Simulation summary

## hexagonal indium yttrium oxide InYO2 (No. 194), same cell size and shape as InBiO2
DFT-HSE06 results
remark: without LO-TO splitting
highest phonon wavenumber at q = 0 (without LO–TO splitting): 509 1/cm

## trigonal VMoSSe3 (No. 156), same cell size and shape as NbMoSSe3
optB88-vdW results
DOS within ~0.2 eV of EF: 0.224 states/eV per atom
degree of spin polarisation around EF: -56.16 %
maximum spin magnetic moment on a single atom: 0.915 Bohr magnetons

## rhombohedral Au (gold) (No. 166)
r2SCAN+SOC results
DOS within ~0.2 eV of EF: 0.294 states/eV per atom
mean magnitude of the group velocity on the Fermi surface: 12.88 10⁵ m/s

## trigonal calcium indium vanadium fluoride CaInVF6 (No. 149), under uniaxial strain of -2.25% in the [0001] direction, other dimensions fixed
DFT-PBEsol results
lowest optical-branch frequency at the BZ center (negative for an imaginary mode): 48.09 1/cm

## Y2H2SeS3 (Pm), +1.5% uniaxial strain along [010], other dimensions held
HSE06+D3(BJ) results
remark: without LO-TO splitting
highest phonon wavenumber at q = 0 (without LO–TO splitting): 2669 1/cm

## rhombohedral CdAlSbSe (No. 160)
DFT-r2SCAN results
remark: doubtful
ε∞ (isotropic average): 8.204
lattice thermal conductivity (κxx + κyy + κzz)/3 at 300 K: 8.620 W/mK
κ_lat ⊥ c at 300 K: 9.284 W/mK
c-axis κ_lat at 300 K: 7.291 W/mK
average κL at 300 K (isotopically pure): 8.811 W/mK
n_avg (long-wavelength limit, mean over directions): 2.864

## orthorhombic indium gold antimonide In4AuSb5 (No. 44)
DFT-r2SCAN results
remark: without LO-TO splitting
highest phonon wavenumber at q = 0 (without LO–TO splitting): 171 1/cm

## rhombohedral Pb3ZnS3Te (No. 160)
PET-MAD-S 1.6 (machine-learned potential) results
incompressibility: 29 GPa

## cubic intermetallic V3W (No. 225)
SOGGA results
remark: without LO-TO splitting
highest phonon wavenumber at q = 0 (without LO–TO splitting): 293 1/cm

## rhombohedral LiMgSeI (No. 160)
DFT-HSE06 results
me*: 0.25 m_e

## tetragonal intermetallic Sc2IrPd (No. 123)
rev-vdW-DF2 results
enthalpy of formation: -1.00 eV per atom

## tetragonal intermetallic Ca2SnBi (No. 123)
DFT-PBEsol results
V/N: 28.4 A^3/atom

## trigonal intermetallic Mg6Ag2Pd (No. 164), same cell size and shape as Mg6Rh2Pd
DFT-r2SCAN results
DOS within ~0.2 eV of EF: 0.267 states/eV per atom

## monoclinic ordered In0.5Al1.5O3 (No. 8)
SOGGA results
orientationally averaged effective hole mass (harmonic average): 2.734 m_e

## orthorhombic Ga2BSb3 (No. 44)
DFT-PBEsol results
lowest optical-branch frequency at the BZ center (negative for an imaginary mode): 52.30 1/cm

## cubic cadmium sulfide (No. 216), +2% [110] uniaxial strain
PBEsol on HSE06 bands+SOC results
directionally averaged electron mobility at 300 K: 407.5 cm²/(V s)
electron mobility μe in the loading direction at T = 300 K: 418.0 cm²/(V s)
mean transverse electron mobility (⊥ to the loading axis, 300 K): 402.2 cm²/(V s)
orientation-averaged mobility of holes at 300 K: 33.66 cm²/(V s)
μp (∥ stress, 300 K): 27.36 cm²/(V s)
average hole mobility perpendicular to the stress at 300 K: 36.81 cm²/(V s)
observed: unstrained CdS (hexagonal, P63mc): hole mobility 50 cm²/(V s) (300 K, highest reported); unstrained CdS (sphalerite, F-43m): electron mobility 20 cm²/(V s)

## Be3CdSe2Te2 (Fmm2)
DFT-PBEsol results
orientationally averaged effective hole mass (harmonic average): 0.277 m_e
Voigt–Reuss–Hill shear modulus: 33.02 GPa
Hill-averaged Young's modulus: 84.03 GPa
highest zone-center phonon frequency of the computed cell: 515.4 1/cm
alloy formation enthalpy from the P-4m2 parent compounds Be2SeTe and Cd2SeTe: 39.20 meV per atom
Poisson's ratio (Voigt–Reuss–Hill average): 0.273

## rhombohedral cadmium indium lead chloride CdIn2PbCl6 (No. 146)
DD-r2SCANH results
calculated band gap: 4.57 eV

## trigonal In4N3As (No. 156)
DFT-r2SCAN results
remark: without LO-TO splitting
highest phonon wavenumber at q = 0 (without LO–TO splitting): 540 1/cm

## Al4BNP4 (R3m)
DFT (LDA) results
enthalpy of formation: -0.53 eV per atom

## rhombohedral cadmium bismuth hafnium oxide CdBi2HfO6 (No. 146)
r2SCAN+D3(BJ)-ATM results
remark: without LO-TO splitting
highest phonon wavenumber at q = 0 (without LO–TO splitting): 663 1/cm

## tetragonal intermetallic ScZrIn (No. 107)
OFR2 results
V/N: 22.4 A^3/atom

## orthorhombic gallium aluminum arsenide GaAl2As3 (No. 20)
DFT-r2SCAN results
calculated lowest direct band-gap energy E_dir: 1.798 eV

## orthorhombic intermetallic Pd2Pt3Ag4 (No. 42)
MACE-MPA-0 (machine-learned potential) results
enthalpy of formation: 0.01 eV per atom

## trigonal barium rhodium oxide BaRh2O6 (No. 162)
DFT-HSE06 results
V/N: 14.5 A^3/atom

## orthorhombic ordered Sc0.75Ga0.25N (No. 65), (010) plane strained biaxially by -0.5%
DFT-r2SCAN results
E(ε) − E(0): 0.743 meV per atom
mean biaxial stress (tension positive): -1.992 GPa

## monoclinic Tl3TeBr (No. 12), (100) plane strained biaxially by -3%
SevenNet-l3i5 (machine-learned potential) results
remark: without LO-TO splitting
highest phonon wavenumber at q = 0 (without LO–TO splitting): 102 1/cm

## cubic intermetallic TiV2Mo (No. 216)
DFT-PBEsol results
incompressibility: 190 GPa

## tetragonal Ba2MgSe2Cl2 (No. 139)
r2SCAN+rVV10+SOC results
orientationally averaged effective hole mass (harmonic average): 0.686 m_e

## monoclinic KNa2POS3 (No. 8)
DFT-PBEsol results
orientationally averaged effective hole mass (harmonic average): 1.192 m_e
Voigt–Reuss–Hill shear modulus: 11.62 GPa
Hill-averaged Young's modulus: 30.10 GPa
Poisson's ratio (Voigt–Reuss–Hill average): 0.295
longitudinal sound velocity vl (polycrystalline): 4.281 km s⁻¹

## orthorhombic molybdenum tungsten hydride Mo2WH3 (No. 63)
RPA@r2SCAN results
alloy formation enthalpy from the P63/mmc parent compounds WH and MoH: 10.19 meV per atom

## orthorhombic intermetallic MgPt2Ni (No. 65), under +6.75% shear between [010] and [100]
DFT-r2SCAN results
magnetic moment per atom: 0.28 μ_B/atom